Calculated properties

## the gas-phase silylation Cu(dmap)2 + Si2H6 → Cu(SiH3)(dmap) + SiH3OCH(CH2N(CH3)2)(CH3), dmap: 1-dimethylamino-2-propoxide
ωB97M-V//ωB97X-D3(BJ) results
remark: not checked against measurements
H(TS) − H(separated reactants) at 298 K on the doublet (S = 1/2) surface: 30.8 kJ mol⁻¹

## protonolysis reaction BBr$_{3}$(g) + CH$_{3}$CH(CH$_{3}$)OH(g) → BBr$_{2}$OCH(CH$_{3}$)$_{2}$(g) + HBr(g)
r2SCAN-D4//ωB97X-D3(BJ) results
remark: the same calculation in ωB97M-V missed its lab check on activation energies
ΔH‡ (298 K, singlet path, vs. separated reactants): -11.3 kJ mol⁻¹

## gas-phase oxidative addition TaHCp2 + H2O → TaH2Cp2(OH)
PBE0-D3(BJ)//ωB97X-D3(BJ) results
remark: the same calculation in ωB97M-V missed its lab check on activation energies; strong spin-orbit coupling is left out
ΔH‡ (298 K, singlet path, vs. separated reactants): 4.9 kJ mol⁻¹

## Nb(CH$_{2}$)(CH$_{3}$)$_{2}$Cl$_{2}$ + OH abstraction channel of the gas-phase O + Nb(CH$_{3}$)$_{3}$Cl$_{2}$ reaction
CCSD(T)//ωB97X-D3(BJ) results
remark: the same calculation in ωB97M-V missed its lab check on activation energies; its basis overbinds saddles with such heavy atoms, so the barrier is probably too low
enthalpy barrier at 298 K with respect to the free reactants on the triplet potential energy surface: 24.5 kJ mol⁻¹